{"compound": "aqueous cleavage of the Si-H bond of SiF₃-H by HF with H₃O⁺", "system": "3 further explicit waters, etchant at 1 mol/L, its parts already together, associative path", "method": "DLPNO-CCSD(T)/CBS//B3LYP-D4 plus ωB97M-V/SMD solvation", "remark": "this method missed its lab check", "Gibbs energy barrier at 25 °C (largest rise from the reactants or any minimum reached first) [kJ/mol]": 81.9, "log10 of the Eyring rate per bond in s⁻¹ (25 °C, 1 mol/L of preassociated etchant)": -1.6}
{"compound": "hydrolysis of the Si–O bond in the SiO₂ cluster model Si(OH)₂F-OSiH₃ by H2O in aqueous solution", "system": "4 further explicit waters, in pure water, associative path", "method": "ωB97M-V/SMD//B3LYP-D4", "remark": "this method missed its lab check", "Gibbs energy barrier at 25 °C (largest rise from the reactants or any minimum reached first) [kJ/mol]": 55.4, "log10 of the Eyring rate per bond in s⁻¹ (25 °C, in pure water)": 3.1}
{"compound": "the aqueous cleavage of the Ge-O bond of Ge(SiH3)3-OH (a cluster model of SiGe) by HF with H3O⁺", "system": "3 further explicit waters, etchant at 1 mol/L, its parts already together, associative path", "method": "ωB97M-V/C-PCM//B3LYP-D4", "remark": "this method missed its lab check; rough, as its top isn't a saddle", "Gibbs energy barrier at 25 °C (largest rise from the reactants or any minimum reached first) [kJ/mol]": 29.7, "log10 of the Eyring rate per bond in s⁻¹ (25 °C, 1 mol/L of preassociated etchant)": 7.6}
{"compound": "HF₂⁻-mediated Si–Si scission of SiF₃-SiF₃ (a cluster representing silicon) in aqueous medium", "system": "3 further explicit waters, etchant at 1 mol/L, associative path", "method": "ωB97M-V/SMD//B3LYP-D4", "remark": "this method missed its lab check", "Gibbs energy barrier at 25 °C (largest rise from the reactants or any minimum reached first) [kJ/mol]": 35.0, "log10 of the Eyring rate per bond in s⁻¹ (25 °C, 1 mol/L of etchant)": 6.7}
{"compound": "Si-Si back-bond oxidation of edge SiF₂-Si on an H-saturated Si10 cluster mimicking a (100) silicon face, by H₂O₂ and HCl in water", "system": "3 further explicit waters, etchant at 1 mol/L, its parts already together, an alternative to the lowest path found, one-step oxidation", "method": "LC-ωPBE-D3(BJ)/SMD//B3LYP-D4", "remark": "this method missed its lab check", "Gibbs energy barrier at 25 °C (largest rise from the reactants or any minimum reached first) [kJ/mol]": 93.5}
{"compound": "the aqueous cleavage of the Si-N bond of Si(NH2)3-NHBH2 (a cluster model of SiBN) by HF", "system": "3 further explicit waters, etchant at 1 mol/L, associative path", "method": "PBE0-D3(BJ)/SMD//B3LYP-D4", "remark": "this method missed its lab check; probably overstates the barrier, as another protonated group would leave first; ωB97M-V's Si-N barriers are far below those from measured etch rates", "Gibbs energy barrier at 25 °C (largest rise from the reactants or any minimum reached first) [kJ/mol]": 90.9, "log10 of the Eyring rate per bond in s⁻¹ (25 °C, 1 mol/L of etchant)": -3.1}
{"compound": "aqueous Si-N bond scission in Si(NHSiH₃)₂F-NHSiH₃ (a cluster representing silicon nitride) by H₃PO₄ in the presence of H₃O⁺", "system": "3 further explicit waters, etchant at 1 mol/L, its parts already together, an alternative to the lowest path found, associative path", "method": "PBE0-D3(BJ)/SMD//B3LYP-D4", "remark": "this method missed its lab check; ωB97M-V's Si-N barriers are far below those from measured etch rates", "Gibbs energy barrier at 25 °C (largest rise from the reactants or any minimum reached first) [kJ/mol]": 43.1}
{"compound": "Si(CH₃)(OH)₂–OSiH₃ + F⁻(aq) (Si–O cleavage, low-k OSG cluster model)", "system": "6 further explicit waters, etchant at 1 mol/L, associative path", "method": "ωB97M-V/SMD//B3LYP-D4", "remark": "this method missed its lab check", "Gibbs energy barrier at 25 °C (largest rise from the reactants or any minimum reached first) [kJ/mol]": 57.3, "log10 of the Eyring rate per bond in s⁻¹ (25 °C, 1 mol/L of etchant)": 2.8, "log10 of the second-order Eyring rate constant per bond in L mol⁻¹ s⁻¹ (25 °C, dilute limit)": 2.8}